Formula, Space group, Method, Pd 4d orbital occupancy per atom, Normalized first moment of the occupied Pd 4d projected density of states about EF [eV], In 5s orbital occupancy per atom, Normalized first moment of the occupied In 5s projected density of states about EF [eV], In 5p orbital occupancy per atom, Normalized first moment of the occupied In 5p projected density of states about EF [eV]
Pd₆InO₈, Fm-3m, r2SCAN, 8.5, -2.09, 0.6, -4.60, 0.7, -4.31